According to transition-state theory on RPBE//r2SCAN+rVV10, the etch step (*O)3SiF + NH3(g) → (*O)2SiF(NH2) + *OH (NH3 breaking the Si-O back bond) on amorphous SiO2 with a surface OH concentration of 4.1 × 10¹⁴ cm⁻² (attack on the 1.61 Å bond of the Si with pre-reaction bonds to F (1.58 Å) and O (1.60, 1.61, 1.63 Å), in a cell of 1.45 nm²) (remark: r2SCAN+rVV10 missed its lab check on barriers; a higher saddle may lie on the way; one patch of a glass that a learned potential made; one site of one small amorphous model; the reference surface relaxed to a lower form; the surface is metastable, as it has a lower form) has a base-10 logarithm of the reaction rate in s⁻¹ per unoccupied site, starting from the gaseous reactant at 1 Torr and 25 °C of -12.5, a base-10 logarithm of the reaction rate in s⁻¹ per unoccupied site, starting from the gaseous reactant at 1 Torr and 250 °C of -6.5, a base-10 logarithm of the reaction rate in s⁻¹ per unoccupied site, starting from the gaseous reactant at 1 Torr and 600 °C of -3.2, a log10 of the rate constant in s⁻¹ for passage from the adsorbed state through the TS at 25 °C of -6.0 and a log10 of the rate constant in s⁻¹ for passage from the adsorbed state through the TS at 250 °C of 1.6.

According to transition-state theory on HSE06-D3(BJ)//r2SCAN+rVV10, the etch step (*Si)2Si(OH)2 + HF(g) → (*Si)SiF(OH)2 + *SiH (HF breaking the Si-Si back bond; once the site has reacted with 1 H2O) on Si(111), with one H on each top Si atom (1.15 nm² cell) (remark: r2SCAN+rVV10 missed its lab check on barriers) has a log10 of the rate per vacant site in s⁻¹ for barrier crossing from the gas phase, 1 Torr and 25 °C of -17.1, a log10 of the rate per vacant site in s⁻¹ for barrier crossing from the gas phase, 1 Torr and 250 °C of -8.8, a log10 of the rate per vacant site in s⁻¹ for barrier crossing from the gas phase, 1 Torr and 600 °C of -4.2, a lg(k/s⁻¹) at 25 °C, reactant already adsorbed of -14.6, a lg(k/s⁻¹) at 250 °C, reactant already adsorbed of -3.0 and a lg(k/s⁻¹) at 600 °C, reactant already adsorbed of 3.2.

At the transition-state theory on rev-vdW-DF2//r2SCAN+rVV10 level, the ligand transfer F* + SiCl4 → Cl* + SiFCl3, which hands Cl to the added Zr atom (originally bonded to 6 F) on β-ZrF4(100) decorated with a single ZrF4 unit (1.54 nm² slab cell) (remark: r2SCAN+rVV10 missed its lab check on barriers) shows a log10 of the rate per vacant site in s⁻¹ for barrier crossing from the gas phase, 1 Torr and 150 °C of -4.6, a log10 of the rate per vacant site in s⁻¹ for barrier crossing from the gas phase, 1 Torr and 250 °C of -3.7, a log10 of the rate per vacant site in s⁻¹ for barrier crossing from the gas phase, 1 Torr and 350 °C of -3.1, a lg(k/s⁻¹) at 150 °C, reactant already adsorbed of 3.3, a lg(k/s⁻¹) at 250 °C, reactant already adsorbed of 4.8 and a lg(k/s⁻¹) at 350 °C, reactant already adsorbed of 5.8.

According to transition-state theory on HSE06-D3(BJ)//r2SCAN+rVV10, the etch step SOCl2(g) → Cl (on 1 Mg) + SOCl (on 2 Mg and 1 O) (SOCl2 breaking its S-Cl bond) on unpassivated MgO(100) surface (A_cell = 1.41 nm²) (remark: not checked against measurements; a lower path may exist) has a base-10 logarithm of the reaction rate in s⁻¹ per unoccupied site, starting from the gaseous reactant at 1 Torr and 250 °C of 1.2, a base-10 logarithm of the reaction rate in s⁻¹ per unoccupied site, starting from the gaseous reactant at 1 Torr and 600 °C of 1.1, a log10 of the rate constant in s⁻¹ for passage from the adsorbed state through the TS at 25 °C of -0.4, a log10 of the rate constant in s⁻¹ for passage from the adsorbed state through the TS at 250 °C of 5.0 and a log10 of the rate constant in s⁻¹ for passage from the adsorbed state through the TS at 600 °C of 7.9.

According to transition-state theory on RPBE//r2SCAN+rVV10, the reaction Si2H6(g) + H* → SiH3* + SiH4(g) (exchange with a surface group; the two bonds swap partners) at a surface Ge atom on hydrogen-terminated Ge(001)-2×1 surface (in-plane supercell area 2.56 nm²) (remark: not checked against measurements) has a log₁₀ of the rate of crossing the barrier from the gas, per free site, in s⁻¹, at p = 1 Torr and T = 300 °C of -19.1, a log₁₀ of the rate of crossing the barrier from the gas, per free site, in s⁻¹, at p = 1 Torr and T = 400 °C of -15.8 and a log₁₀ of the rate of crossing the barrier from the gas, per free site, in s⁻¹, at p = 1 Torr and T = 500 °C of -13.3.

According to transition-state theory on rev-vdW-DF2//r2SCAN+rVV10, the reaction SiH2Cl2(g) → SiH2Cl* + Cl* (dissociative adsorption; SiH2Cl goes to the C atom and Cl to the Si atom) at the two atoms of one dimer (bare Si and bare C) on otherwise hydrogen-covered silicon (001)-(2×1) surface (in-plane supercell area 2.36 nm²) (remark: r2SCAN+rVV10 missed its lab check on barriers) has a log₁₀ of the rate of crossing the barrier from the gas, per free site, in s⁻¹, at p = 1 Torr and T = 400 °C of 3.2, a log₁₀ of the rate of crossing the barrier from the gas, per free site, in s⁻¹, at p = 1 Torr and T = 600 °C of 2.8, a log₁₀ of the rate of crossing the barrier from the gas, per free site, in s⁻¹, at p = 1 Torr and T = 800 °C of 2.7, a log₁₀ of the rate of crossing the barrier from the gas, per free site, in s⁻¹, at p = 1 Torr and T = 1000 °C of 2.6, a common logarithm of the rate constant in s⁻¹ for the adsorbed reactant to cross the barrier at 400 °C of 11.3 and a common logarithm of the rate constant in s⁻¹ for the adsorbed reactant to cross the barrier at 600 °C of 11.5.

According to transition-state theory on ωB97M-V//r2SCAN+rVV10, the reaction H2(g) + CH3* → H* + CH4(g) (exchange with a surface group; the molecule's H atom bonds to the surface group's C atom, and the rest of the molecule stays on the surface) at a surface In atom on otherwise bare InP(001)(2×4) mixed-dimer surface (neighbouring P capped by H, 2.77 nm² simulation cell) (remark: not checked against measurements) has a log₁₀ of the rate of crossing the barrier from the gas, per free site, in s⁻¹, at p = 1 Torr and T = 400 °C of -9.7, a log₁₀ of the rate of crossing the barrier from the gas, per free site, in s⁻¹, at p = 1 Torr and T = 550 °C of -7.2 and a log₁₀ of the rate of crossing the barrier from the gas, per free site, in s⁻¹, at p = 1 Torr and T = 700 °C of -5.5.

At the transition-state theory on RPBE//r2SCAN+rVV10 level, the reaction (O)2GaEt* + H2O → (O)2Ga(OH)* + C2H6 (co-reactant's ligand exchange; following O-H* + GaEt3 → O-GaEt2* + C2H6 and then O-H* + O-GaEt2* → (O)2GaEt* + C2H6; the grafted Ga is bonded to two O and two OH of the surface) on (010)-oriented β-Ga2O3 with a hydroxylated surface, 5.8 terminal and 5.8 bridge-bonded OH per nm² (in-plane supercell area 1.37 nm²) (remark: r2SCAN+rVV10 missed its lab check on barriers; a higher saddle may lie on the way; the barrier may be largely the molecule's release from another site) shows a log₁₀ of the rate of crossing the barrier from the gas, per free site, in s⁻¹, at p = 1 Torr and T = 200 °C of -10.6, a log₁₀ of the rate of crossing the barrier from the gas, per free site, in s⁻¹, at p = 1 Torr and T = 300 °C of -8.5, a log₁₀ of the rate of crossing the barrier from the gas, per free site, in s⁻¹, at p = 1 Torr and T = 400 °C of -7.0, a common logarithm of the rate constant in s⁻¹ for the adsorbed reactant to cross the barrier at 100 °C of -6.4, a common logarithm of the rate constant in s⁻¹ for the adsorbed reactant to cross the barrier at 200 °C of -2.4 and a common logarithm of the rate constant in s⁻¹ for the adsorbed reactant to cross the barrier at 300 °C of 0.2.

At the transition-state theory on HSE06-D3(BJ)//r2SCAN+rVV10 with a ωB97M-V cluster correction level, the etch step (*N)2(*NH)SiF + CH3F(g) → (*N)2SiF2 + *NH(CH3) (CH3F breaking the Si-N back bond (to *NH)) on (0001) surface of β-Si3N4 terminated by F (6.0 nm⁻²) and NH (6.0 nm⁻²) (A_cell = 1.50 nm²) (remark: r2SCAN+rVV10 missed its lab check on barriers; a lower path may exist) shows a base-10 logarithm of the reaction rate in s⁻¹ per unoccupied site, starting from the gaseous reactant at 1 Torr and 25 °C of -60.9, a base-10 logarithm of the reaction rate in s⁻¹ per unoccupied site, starting from the gaseous reactant at 1 Torr and 250 °C of -34.2, a base-10 logarithm of the reaction rate in s⁻¹ per unoccupied site, starting from the gaseous reactant at 1 Torr and 600 °C of -19.8, a log10 of the rate constant in s⁻¹ for passage from the adsorbed state through the TS at 25 °C of -55.7, a log10 of the rate constant in s⁻¹ for passage from the adsorbed state through the TS at 250 °C of -27.2 and a log10 of the rate constant in s⁻¹ for passage from the adsorbed state through the TS at 600 °C of -11.9.

At the transition-state theory on HSE06-D3(BJ)//r2SCAN+rVV10 level, the ligand transfer F* + HCl → Cl* + HF, which hands Cl to the added Hf atom (originally bonded to 6 F) on HfF4(100) with one added HfF4 unit (1.52 nm² slab cell) (remark: r2SCAN+rVV10 missed its lab check on barriers; the products lie above the transition state) shows a log10 of the rate per vacant site in s⁻¹ for barrier crossing from the gas phase, 1 Torr and 150 °C of 3.4, a log10 of the rate per vacant site in s⁻¹ for barrier crossing from the gas phase, 1 Torr and 250 °C of 3.2, a log10 of the rate per vacant site in s⁻¹ for barrier crossing from the gas phase, 1 Torr and 350 °C of 3.0, a lg(k/s⁻¹) at 150 °C, reactant already adsorbed of 7.9, a lg(k/s⁻¹) at 250 °C, reactant already adsorbed of 8.8 and a lg(k/s⁻¹) at 350 °C, reactant already adsorbed of 9.5.

According to transition-state theory on r2SCAN+rVV10, the etch step SF6(g) → 2 F (each on 2 Cu) + SF4 (on 1 Cu), where the SF4 is held only through its F, with no bond from its S to the surface (SF6 breaking its S-F bond) on bare copper (100) facet (1.01 nm² slab cell) (remark: not checked against measurements; a structure isn't fully relaxed) has a log10 of the rate per vacant site in s⁻¹ for barrier crossing from the gas phase, 1 Torr and 25 °C of 3.2, a log10 of the rate per vacant site in s⁻¹ for barrier crossing from the gas phase, 1 Torr and 250 °C of 3.7, a log10 of the rate per vacant site in s⁻¹ for barrier crossing from the gas phase, 1 Torr and 600 °C of 4.2, a lg(k/s⁻¹) at 25 °C, reactant already adsorbed of 9.5 and a lg(k/s⁻¹) at 250 °C, reactant already adsorbed of 11.5.

At the transition-state theory on rev-vdW-DF2//r2SCAN+rVV10 level, the reaction NH3(g) → NH2* + H* (dissociative adsorption; NH2 goes to the Ga rest atom and H to the Ga adatom) at an adatom and the nearest rest atom (bare Ga and bare Ga) on clean (2×2)-reconstructed GaN(0001) with gallium adatoms (in-plane supercell area 1.05 nm²) (remark: r2SCAN+rVV10 missed its lab check on barriers) shows a log₁₀ of the rate of crossing the barrier from the gas, per free site, in s⁻¹, at p = 1 Torr and T = 700 °C of 4.8, a log₁₀ of the rate of crossing the barrier from the gas, per free site, in s⁻¹, at p = 1 Torr and T = 900 °C of 4.4, a log₁₀ of the rate of crossing the barrier from the gas, per free site, in s⁻¹, at p = 1 Torr and T = 1100 °C of 4.2, a common logarithm of the rate constant in s⁻¹ for the adsorbed reactant to cross the barrier at 700 °C of 7.5, a common logarithm of the rate constant in s⁻¹ for the adsorbed reactant to cross the barrier at 900 °C of 8.4 and a common logarithm of the rate constant in s⁻¹ for the adsorbed reactant to cross the barrier at 1100 °C of 9.1.

At the transition-state theory on RPBE//r2SCAN+rVV10 level, the ligand transfer O* + CF4 → O-CF3* + F*, which hands F to a top Mo atom (originally bonded to 6 O) on clean α-MoO3(010) surface (1.29 nm² slab cell) (remark: not checked against measurements; the slab may be too thin) shows a log10 of the rate per vacant site in s⁻¹ for barrier crossing from the gas phase, 1 Torr and 150 °C of -41.8, a log10 of the rate per vacant site in s⁻¹ for barrier crossing from the gas phase, 1 Torr and 250 °C of -33.4 and a log10 of the rate per vacant site in s⁻¹ for barrier crossing from the gas phase, 1 Torr and 350 °C of -27.6.

At the transition-state theory on HSE06-D3(BJ)//r2SCAN+rVV10 with a ωB97M-V cluster correction level, the reaction SiHCl3(g) → SiHCl2* + Cl* (dissociative adsorption) at two bonded surface atoms (bare Ge and bare Ge) on otherwise H-terminated Si(110) (in-plane supercell area 1.25 nm²) (remark: r2SCAN+rVV10 missed its lab check on barriers) shows a log₁₀ of the rate of crossing the barrier from the gas, per free site, in s⁻¹, at p = 1 Torr and T = 400 °C of 0.2, a log₁₀ of the rate of crossing the barrier from the gas, per free site, in s⁻¹, at p = 1 Torr and T = 600 °C of 0.4, a log₁₀ of the rate of crossing the barrier from the gas, per free site, in s⁻¹, at p = 1 Torr and T = 800 °C of 0.6, a log₁₀ of the rate of crossing the barrier from the gas, per free site, in s⁻¹, at p = 1 Torr and T = 1000 °C of 0.7, a common logarithm of the rate constant in s⁻¹ for the adsorbed reactant to cross the barrier at 400 °C of 8.0 and a common logarithm of the rate constant in s⁻¹ for the adsorbed reactant to cross the barrier at 600 °C of 8.8.

At the transition-state theory on RPBE//r2SCAN+rVV10 level, the reaction SiH4(g) + Cl* → H* + SiH3Cl(g) (exchange with a surface group; the two bonds swap partners) at a surface Si atom on Cl-covered Si(001)-2×1, with one P atom just under the site (2.36 nm² cell) (remark: not checked against measurements) shows a log₁₀ of the rate of crossing the barrier from the gas, per free site, in s⁻¹, at p = 1 Torr and T = 400 °C of -12.5, a log₁₀ of the rate of crossing the barrier from the gas, per free site, in s⁻¹, at p = 1 Torr and T = 600 °C of -8.9, a log₁₀ of the rate of crossing the barrier from the gas, per free site, in s⁻¹, at p = 1 Torr and T = 800 °C of -6.6 and a log₁₀ of the rate of crossing the barrier from the gas, per free site, in s⁻¹, at p = 1 Torr and T = 1000 °C of -5.0.